Computed values

We ran LDA on SiGe₇ in Pmm2 and found that its volume is 21.9 Å3/atom.